{"compound": "Hf3Zn2CoGa3", "space_group": "P-6, no. 174", "method": "PBEsol", "calculated density [g/cm³]": 10.81, "mean nearest-neighbour (NN) spacing [Å]": 2.541, "unit cell dimension a [Å]": 6.632, "unit cell dimension c [Å]": 3.767, "average distance d_avg from Co to the 9 nearest atoms [Å]": 2.588, "average distance d_avg from Zn to the 9 nearest atoms [Å]": 2.677}
{"compound": "LiCu3", "space_group": "Pm-3m, no. 221", "method": "PBEsol", "calculated density [g/cm³]": 7.166, "mean nearest-neighbour (NN) spacing [Å]": 2.530, "unit cell dimension a [Å]": 3.577, "average distance d_avg from Li to the 12 nearest atoms [Å]": 2.530, "average distance d_avg from Cu to the 12 nearest atoms [Å]": 2.530}